DFT results

When MoMnIrSi(110) (F-43m) (8.4 Å thin film) is calculated with DFT (PBEsol) (remark: doubtful), the γ_surf is 2.60 J m-2.

When Nb3MoCo3 (P6mm) is calculated with PET-OMat-S (machine-learned potential), the K0 is 194 GPa.

When ordered CdS0.75Te0.25 (Cm) is calculated with r2SCAN meta-GGA, the heat of formation is -0.73 eV atom⁻¹.

We ran HSE06 hybrid DFT on ordered Hf0.5Ti0.5S2(100) (P2_1) (17.4 Å thin film) and found that its ionization potential is 6.63 eV.

When a K_{Cs} center in caesium tetrafluoroborate (Pnma) (1 of 4 replaced) is calculated with B3PW91, the computed widest band gap in the vicinity of the Fermi level is 10.51 eV and the computed highest occupied to lowest unoccupied eigenvalue gap is 10.51 eV.

We ran MACE-MPA-0 (machine-learned potential) on a V_{Bi} (q = 0) center in Bi2InSe4Cl (C2/m) (vs. pure elements, 24 atoms/cell) and found that its energy of formation is 2.52 eV.

We ran DFT (PBEsol) on Zn substituting for Sb (site 1 of 3) in BiSb3S6 (P21/m) (1 in 12) and found that its energy of substitution is 0.00 eV.

We ran MACE-MPA-0 (machine-learned potential) on a V_{La} (q = 0) center (7-fold site) in La5Sn3Br (P6_3/mcm) (vs. pure elements, 36 atoms/cell) and found that its energy of formation is 1.97 eV.

When the (11-20) surface of RuCo2Ag (P3m1) (3.9 Å film) is calculated with r2SCAN+rVV10, the magnetic moment is 1.39 μ_B/atom.

When HfTaTeSSe2 (C2/m) is calculated with r2SCAN+rVV10 (remark: doubtful: it includes the strain energy of another functional's geometry), the heat of formation is -1.13 eV atom⁻¹.

We ran HSE06 hybrid DFT on a neutral Li interstitial in Rb2NaInF6 (Fm-3m) (30-atom cell) (remark: doubtful: a missing or small moment may come from starting with too little spin, or none) and found that its computed widest band gap in the vicinity of the Fermi level is 6.355 eV and its computed highest occupied to lowest unoccupied eigenvalue gap is 0.000 eV.

When chromium metal(111) (Pm-3n) (6.8 Å thin film) is calculated with optB86b-vdW, the work function φ is 4.24 eV. Measurements on Cr (Im-3m) find a work function of 4.4 eV (polycrystal, preferred literature value).

We ran r2SCAN+SOC on a Bi_{Sn} center (site 1 of 2) in Pd12AgSn3 (P4/mmm) (1 of 6 replaced) and found that its density of states within about 0.4 eV of the Fermi energy is 0.623 states/eV per atom.

When SrCa2Zn2Ga2 (R-3m) is calculated with r2SCAN+SOC, the density of states within about 0.2 eV of the Fermi energy is 0.348 states/eV per atom.

We ran HISS on Mg2ZnSi(010) (Amm2) (11.7 Å thin film) and found that its computed energy band gap is 0.00 eV.

When the (100) surface of LaTiO3 (C2/m) (13.1 Å film) is calculated with OFR2 (remark: doubtful: it includes the strain energy of another functional's geometry), the γ_surf is 0.58 J m-2.